First-principles data

aqueous cleavage of the Si-H bond of Si-H at a corner of a ten-atom cage cut from silicon and capped with H, as on a (111) face (a cluster model of silicon) by water (helped by H3PO4), 3 extra explicit H2O, [etchant] = 1 M, associative pathway by ωB97M-V/SMD//B3LYP-D4 (remark: this method missed its lab check) → ΔG of the reactant complex vs. separated reactants (25 °C) 24.1 kJ mol⁻¹, ΔG of the adduct intermediate with respect to the separate reactants at 25 °C 154.3 kJ mol⁻¹, G(TS2) − G(separated reactants) for Si–H cleavage with 2 H transfers at 25 °C 161.7 kJ mol⁻¹, free energy of the product complex with respect to the isolated reactants at 25 °C -15.8 kJ mol⁻¹
α-Al$_2$O$_3$, Os on the Al site (Os$_{\mathrm{Al}}$), charge +3, spin 1, about C1 symmetry, nucleus: O with 1 Os at 1.94 Å and 3 Al at 1.94 to 2.15 Å, 1.94 Å from the atom with the most spin by r²SCAN on HSE06 geometries (remark: in a test radical the isotropic part was over 25% off the all-electron value) → isotropic ¹⁷O HFCC -5.12 MHz, ¹⁷O dipolar hyperfine coupling T (A∥ = a$_{iso}$ + 2T) -5.17 MHz
monoclinic β polymorph of Ga$_2$O$_3$ (C2/m) with Ga-site As doping (site fraction 8.33%, dopant density 3.2×10²¹/cm³), charge-neutral periodic doping, site bonded to 6 oxygen atoms, cell fixed to the undoped r2SCAN lattice, dopant site symmetry m, no spin-orbit interaction by TASK on r²SCAN geometries (remark: not checked against measurements; the conduction band edge is ill-defined) → E(lowest split CBM level, doped) − E$_{CBM}$(undoped) -2.637 eV, spectral weight carried by the lowest level arising from the conduction-band-edge splitting 28 %, energy of the second-lowest split conduction-band-edge level in the doped crystal relative to the undoped edge 0.573 eV, spectral weight of the second-lowest level formed by splitting of the conduction band edge E$_c$ 69 %
wurtzite AlN (P63mc), Hf on Al's site next to interstitial H, charge -1, C1 symmetry, local vibrational mode: the 2nd highest of 3 by PBEsol at r²SCAN's lattice → harmonic wavenumber ν̃ 1459 cm-1
amorphous In-Zn oxide (In:Zn = 5:1), O atom (bonded to 4 In and 1 Zn; 3.47 Å from the defect) at an O vacancy with one H 3.7 Å away (charge -1; as H on metal; the missing O was bonded to 3 In; the metals nearest to the vacant site are In at 1.9 Å, In at 2.0 Å, In at 2.4 Å, In at 2.7 Å and Zn at 4.0 Å) by HSE06 on r²SCAN geometries (remark: such values missed their lab check; a learned potential made the glass; the structure isn't a minimum in HSE06; it may ionize in a larger cell; metals trap two of the electrons, and in HSE06 such forms are almost never as stable as charge +1; the sign means little, as η is near 1) → ¹⁷O quadrupole coupling constant (C_Q) 1.55 MHz
an O vacancy with added H near the interface of amorphous Hf0.5Zr0.5O2 on amorphous SiO2, 1.2 Å into the amorphous Hf0.5Zr0.5O2 from interface 1 by HISS (remark: one site in one model; a nearby site is lower; a lower state of another sort isn't counted; a lower structure may be missing; the passivant doesn't stay bonded at the defect; includes a wider rearrangement of the stack; not checked against measurements) → ΔE$_{pass}$ relative to H$_2$ molecules, E$_F$ at mid-gap of a-Hf$_{0.5}$Zr$_{0.5}$O$_2$ (negative = exothermic) -1.09 eV
protonolysis reaction WCl$_5$I(g) + HI(g) → WCl$_4$I$_2$(g) + HCl(g) by r²SCAN-D4//ωB97X-D3(BJ) (remark: the same calculation in ωB97M-V missed its lab check on transition metals' reaction enthalpies) → 298 K reaction enthalpy 8.9 kJ mol⁻¹
the reaction SiH(CH3)2* → Si(CH3)2* + H* on Pt(111) by rev-vdW-DF2 (remark: this method missed its lab check; no saddle was found on the path) → energy barrier of the proposed pathway from the adsorbed reactant 0.00 eV
monoclinic HfO$_2$ (P2$_1$/c), Pb on the Hf site (Pb$_{\mathrm{Hf}}$), charge +1, spin 1/2, about C1 symmetry, nucleus: O with 3 Hf at 2.04 to 2.16 Å, 2.66 Å from the atom with the most spin by r²SCAN on HSE06 geometries (remark: the sign means little, as η is near 1) → e²qQ/h for ¹⁷O 1.16 MHz
monoclinic Ga$_2$O$_3$, Mg on the Ga site neighboring Ge on the Ga site (Mg$_{\mathrm{Ga}}$–Ge$_{\mathrm{Ga}}$), charge 0, on the Ga site with 4 O at 1.84 to 1.87 Å and the Ga site with 6 O at 1.94 to 2.07 Å, atom: Ge with 4 O at 1.74 to 1.79 Å, part of the defect by r2SCAN meta-GGA → ground-state partial charge on germanium from Bader analysis 2.44 e
reaction HCl* → Cl* + H* on Si-terminated IrSi(011) (axes b < a < c) precovered with 12.7 F per nm², surface cell area 1.57 nm² by harmonic transition-state theory on rev-vdW-DF2 (remark: this method missed its lab check on clean surfaces' barriers; the surface itself rearranges; the layer rearranges into a lower form than its reference; the layer has a lower arrangement that the search missed; counts from the reactant's rearranged layer; the search may have missed a lower arrangement of the layer; may include a further rebuilding of the surface; the layer is metastable; only an estimate, as no saddle converged) → log10(k$_f$/s⁻¹) at 200 °C 11.8, log10(k$_f$/s⁻¹) at 300 °C 11.6, log10(k$_f$/s⁻¹) at 400 °C 11.4
Mo (Im-3m), ordered Sb-for-Mo substitution (1 per 16 Mo sites), Mo$_{15}$Sb cell in Pm-3m, no net charge, uniaxial-stress tension in [100], other stress components zero by r2SCAN meta-GGA → strain perpendicular to both the pulling direction and [010] at 1% axial extension -0.3 %, strain perpendicular to both the pulling direction and [010] at 2.5% axial extension -0.7 %, strain perpendicular to both the pulling direction and [010] at 5% axial extension -1.4 %, strain perpendicular to both the pulling direction and [010] at 7.5% axial extension -2.1 %, strain perpendicular to both the pulling direction and [010] at 10% axial extension -2.9 %, strain perpendicular to both the pulling direction and [010] at 12.5% axial extension -3.7 %